Simulation summary

We ran r2SCAN meta-GGA on BaSi2B2O8 in Pnma (temperature: 300 K) and found that its median free path ℓ of the phonons that carry heat is 42 nm, its median vg of heat-carrying phonons is 3.1 km/s and its median lifetime of the phonons responsible for heat conduction is 13 ps.
We ran r²SCAN+rVV10 on MgCr2Te4 in Fd-3m (at 300 K) and found that its median free path ℓ of the phonons that carry heat is 110 nm, its median vg of heat-carrying phonons is 1.9 km/s and its median lifetime of the phonons responsible for heat conduction is 54 ps.
We ran r2SCAN meta-GGA on Nb2O3 (diniobium trioxide) in C2/c (temperature: 300 K) and found that its median free path ℓ of the phonons that carry heat is 80 nm, its median vg of heat-carrying phonons is 3.9 km/s and its median lifetime of the phonons responsible for heat conduction is 17 ps.
When CrSnO4 in P21/c (at 600 K) is calculated with r²SCAN+U, the median free path ℓ of the phonons that carry heat is 23 nm, the median vg of heat-carrying phonons is 3.8 km/s and the median lifetime of the phonons responsible for heat conduction is 5.3 ps.